indium zinc oxide (amorphous, 1 In per 1 Zn), Zn atom (bonded to 4 O at 1.88 to 1.97 Å), pristine structure from quench run 7 | DFT (r2SCAN) (remark: such values missed their lab check; a learned potential made the glass) | ⁶⁷Zn C_Q: 21.5 MHz | electric field gradient asymmetry parameter: 0.67
reaction Al(CH3)2(Cp)* → Al(CH3)(Cp)* + CH3* on Al-terminated NiAl(100) | r2SCAN+rVV10//rev-vdW-DF2 (remark: the same calculation in rev-vdW-DF2 missed its lab check) | apparent activation energy relative to the gas-phase reactant: -2.28 eV
MgO(111) (hydroxylated, bridging OH: 13.1 nm⁻²), surface Mg atom (bonded to 5 O, and to F of the adsorbate; 1.1 Å below the adsorbate-free surface's top heavy atom; Mg-O 1.99 to 2.16 Å, Mg-adsorbate F 1.96 Å) beside reacted WF6 (split into F5OW (with O from the slab, with no bond to the surface) and F (on Mg)), adsorbed at a surface density of 1.09 × 10¹⁴ per cm² | r2SCAN ΔSCF on r2SCAN+rVV10 geometries (remark: its lab check passed, but had no case like this; its calibration, in a metal, may not carry over; other products may be lower) | Mg 2p3/2 core ionization energy (relative to the vacuum level of the surface with no adsorbate, calibrated using one experimental peak): 51.92 eV
zinc-blende-type AlN alloyed with In and Gd at cation fractions of 12.5% and 12.5%, respectively, σ = 0, single SQS configuration, Al$_{36}$In$_{6}$Gd$_{6}$N$_{48}$ | DFT (r2SCAN) (remark: not checked against measurements) | cell parameter a: 4.563 Å
4H-SiC (P63mc), B on C's site next to Si on C's site, 4H polytype, charge 0, spin 1/2, on the quasi-cubic site of C and the quasi-cubic site of C, about C1 symmetry, nucleus: Si with 4 C at 1.88 to 1.89 Å, 4.78 Å from the atom with the most spin | PBEsol on HSE06 geometries | Voronoi atomic spin population ρ: 0.011 electrons
Si_W–V_S complex in free-standing monolayer 2H-WS$_{2}$ | r2SCAN+rVV10 (remark: such values missed their lab check) | double acceptor level (-1/-2) above E$_{v}$: 2.50 eV | double acceptor level (-1/-2) below E$_{c}$: -0.53 eV | ε(-1/-2) vs. vacuum: -3.45 eV
Sn_In + F near the interface of amorphous HfO$_{2}$ on amorphous In$_{2}$O$_{3}$, 0.3 Å into the a-In$_{2}$O$_{3}$ from interface 1 | DFT (r2SCAN) (remark: one site in one model; shallow levels aren't counted; includes a wider rearrangement of the stack; its depth differs with its charge) | equilibrium trap charge state with E$_{F}$ at E$_{v}$ of a-In$_{2}$O$_{3}$: 2 e | q at E$_{F}$ = E$_{CBM}$ of amorphous In$_{2}$O$_{3}$: 0.00 e
bare RuAl(110), Cl atom (bonded to Ta, and to Ru of the surface; one of 4 alike) of intact adsorbed TaCl5, coverage 1.00 per nm² | PBEsol ΔSCF on r2SCAN+rVV10 geometries (remark: not checked against measurements; at best metastable, as a reacted form is lower) | ΔE$_{B}$(Cl 2p3/2) + Φ(adsorbate-free surface), relative to the average over 5 Cl bonded to Ta in gaseous TaCl$_{5}$: -2.31 eV
aqueous cleavage of the Si-H bond of Si(OSiH3)2(SiH3)-H (a cluster model of silicon's native oxide) by HF with H3O⁺, associative mechanism, 3 additional explicit waters, preformed etchant complex at 1 mol/L | ωB97M-V/C-PCM//B3LYP-D4 (remark: this method missed its lab check; the change with temperature is unreliable) | log10 of the Eyring rate constant per bond (s⁻¹) at 80 °C and 1 M preassociated etchant: -2.9
a single Mn adatom on Pd(111) | RPBE (remark: the same calculation in r2SCAN+rVV10 missed its lab check on metal adatoms; the slab's magnetism may be an artefact) | ΔE$_{ads}$ from the free atom (negative = exothermic): -3.131 eV
bare Ge(111)-(2×2) surface with adatoms, neutral Ga atom on Ge's site, 1.66 nm² surface cell | rev-vdW-DF2//r2SCAN+rVV10 (remark: r2SCAN+rVV10 missed its lab check; may include the trapping of the dopant's carrier) | ΔE$_{seg}$(6→adatom), negative = favourable: -0.15 eV | E$_{seg}$(L6→L1, adatom-capped), negative for favourable segregation: 0.04 eV | E$_{seg}$, 6th atomic layer → surface-layer 3-fold site, negative if favorable: 0.27 eV | segregation energy from the sixth atomic layer to the second atomic layer, negative if favourable: 0.41 eV | segregation energy from the 6th to the 3rd atomic layer, negative if favorable: -0.14 eV
amorphous In-Zn oxide (In:Zn = 2:1), O atom (bonded to 3 In and 1 Zn; 2.81 Å from the defect) at interstitial H (charge -1; as H on metal; nearest metals In at 1.9 Å, In at 2.0 Å, Zn at 2.9 Å, In at 3.1 Å and In at 3.1 Å) | LAK on r2SCAN geometries (remark: such values missed their lab check; a learned potential made the glass; usually not the lowest form at this charge) | ¹⁷O quadrupole coupling C_Q (eQV_zz/h): -1.88 MHz
reaction Ni(iPr-dad)2* → Ni(iPr-dad)* + iPr-dad* on Ni/Si-terminated NiSi(111) precovered with 3.9 Cl per nm², 1.54 nm² cell, iPr-dad: 1,4-diisopropyl-1,4-diazabutadiene | harmonic transition-state theory on r2SCAN+rVV10//rev-vdW-DF2 (remark: the same calculation in rev-vdW-DF2 missed its lab check on clean surfaces' barriers; includes a transfer of charge that depends on the cell, and is probably overstated; the search may have missed a lower arrangement of the layer; may be too fast, as any rise to the separated fragments isn't counted) | decadic logarithm of the forward rate coefficient in s⁻¹ at 200 °C: -2.4 | decadic logarithm of the forward rate coefficient in s⁻¹ at 300 °C: 0.5 | decadic logarithm of the forward rate coefficient in s⁻¹ at 400 °C: 2.5
cubic C (Fd$\bar{3}$m), O$_{\mathrm{C}}$-V$_{\mathrm{C}}$ associate, M$_{tot}$ = 3 μ_B at q = -1, M$_{tot}$ = 2 μ_B at q = -2 | DD-r2SCAN (remark: the spin is unsure; a lower electronic state was found; such values missed their lab check) | free-to-bound emission linewidth at 0 K (hole capture in charge state -2): 0.32 eV
Al3Ti (I4/mmm), randomly placed Ti atoms on Al sites, D022 structure, 6.2 per 100 lattice sites, or 8% of the Al sites, begun with parallel moments | DFT (PBEsol) (remark: relaxed without spin) | ρ$_{calc}$: 3.54 g/cm³ | ΔV/V$_{0}$ vs. the defect-free crystal with equal site count (uncertainty ≥ 0.5 percentage points): 1.0 %
pristine rutile SnO$_{2}$(110) after substitution of 2 Br for each of 1.6 O/nm², reaction O(surface) + 2 HBr(g) → 2 Br(surface) + H2O(g), 1.29 nm² surface cell | rev-vdW-DF2//r2SCAN+rVV10 (remark: not checked against measurements; sensitive to the slab's thickness) | ΔE$_{r}$ averaged over coverage from 0 to this value: -2.24 eV | ΔE$_{r}$ averaged over the coverage interval starting at 0.8 nm⁻² and ending at this coverage: -2.26 eV